DFT results

HISS predicts that a (110) film of Ti3RhPt2 (about 8 Å thick ({110} on the underlying tetragonal axes), with Pd for the outermost Pt) (remark: doubtful) has an electron work function of 4.02 eV.
HSEsol gives a sheet of TaMoS2Te2 (remark: doubtful) an electron work function of 5.09 eV.
HSE gives the La₃Pt₂Cu₄ (110) surface (C2/m, monoclinic) (7.9 Å thin film) an electron work function of 3.12 eV.
HISS predicts that a (110) thin film of Ti₂NbRu₃ (film thickness ~9 Å, {110}-oriented with respect to the parent cubic axes, Al in place of the outermost Ru) has an electron work function of 4.56 eV.
r²SCAN predicts that the Cs₂PdS₂ (100) surface (Cmc2₁, orthorhombic) (5.5 Å thin film) has an electron work function of 2.12 eV.
GGA-PBEsol gives a (110) thin film of Hf₃Nb₂C₃N₂ (with a thickness of about 9 Å, orientation given in the ordered crystal's own axes) an electron work function of 3.11 eV.
r2SCAN+D3(BJ) gives a sheet of Hf2NbTe2 (I4/mmm) (3 layers) an electron work function of 3.94 eV.
GGA-PBEsol predicts that the AuSn (100) surface (Pnma, orthorhombic) (17.3 Å thin film) has an electron work function of 4.37 eV.
SG4 gives a (100) film of Ti2WB2 (about 9 Å thick (on the ordered crystal's own axes), with Hf for the outermost Ti) an electron work function of 3.58 eV.
GGA-PBEsol predicts that the CaRhGa₃ (100) surface (I4mm, tetragonal) (6.3 Å thin film) has an electron work function of 3.90 eV.
GAM gives the Ni₃InAl₂ (110) surface (P4/mmm, tetragonal) (8.3 Å thin film) an electron work function of 4.47 eV.
HISS predicts that a (001) thin film of Pt₃AgCu₈ (film thickness ~13 Å, {111}-oriented with respect to the parent cubic axes, Co in place of the outermost Cu) (remark: doubtful: the cells may differ in a second way, such as a distortion that only some of them made, so their differences needn't come from the stated change) has an electron work function of 4.80 eV.
r²SCAN predicts that the Co₂Ag₃Cu (112̄0) surface (P3m1, trigonal) (6.7 Å thin film) has an electron work function of 4.25 eV.
GGA-PBEsol gives the Nb₅CrMn₄ (110) surface (P4/mmm, tetragonal) (6.4 Å thin film) an electron work function of 4.57 eV.
r²SCAN gives the YZrBi (100) surface (P4/nmm, tetragonal) (4.3 Å thin film) an electron work function of 3.41 eV.
r2SCAN+rVV10 predicts that a sheet of Ni5SnSe2 (I4/mmm) (2 layers) has an electron work function of 4.91 eV.